First-principles data

- lanthanum and fluorine co-doped monoclinic HfO<sub>2</sub> (P21/c) with cation-site and anion-site dopant fractions of 6.25% and 3.12% respectively, no applied stress, one SQS realization with cell contents Hf<sub>30</sub>La<sub>2</sub>O<sub>62</sub>F<sub>2</sub>: DFT (PBEsol) ε<sub>r</sub>^S (static, mean) 18.9, lowest principal low-frequency permittivity at constant strain, electronic plus ionic 15.9, intermediate principal clamped static permittivity ε^S 19.5, highest principal static relative permittivity at constant strain 21.5
- tetragonal (P42/nmc) HfO2 with Y on 6.25% of the cation sites and Nb on 6.25% of the cation sites, clamped to the polar phase's (001) plane at 0% biaxial strain, in its own lowest orientation, one quasi-random Hf28Y2Nb2O64 cell: DFT-LDA (remark: the same calculation in r2SCAN+rVV10 missed its lab check; the tetragonal cell is distorted, and is tetragonal only on average) ε<sub>r</sub>^S (static, mean) 45.9, out-of-plane static permittivity at fixed strain, fourfold axis in plane 58.0, lowest principal low-frequency permittivity at constant strain, electronic plus ionic 19.3, intermediate principal clamped static permittivity ε^S 56.2, highest principal static relative permittivity at constant strain 62.3